DFT results

reaction 1/2 [Ta(CH3O)5]2(g) + 14 AlH(CH3)2(g) → Al3Ta(s) + 5 Al(CH3O)(CH3)2(g) + 6 Al(CH3)3(g) + 7 H2(g) / ωB97M-V with measured sublimation enthalpies and rev-vdW-DF2's formation energy of the solid (remark: this method missed its lab check) / ΔH(298 K) of reaction -7.17 eV
CO on the (110) surface of molybdenum precovered with 8.9 carbon atoms per nm², periodic surface cell of 1.12 square nanometres / RPBE//rev-vdW-DF2 (remark: the same calculation in rev-vdW-DF2 missed its lab check on clean surfaces; the surface itself rearranges; the layer rearranges into a higher form than its reference, and a lower one may exist; the layer has a lower arrangement that the search missed; may include a further rebuilding of the surface) / adsorption energy E_ads (negative = bound) -1.65 eV / adsorption energy penalty vs. the clean surface (positive = weaker binding) -0.20 eV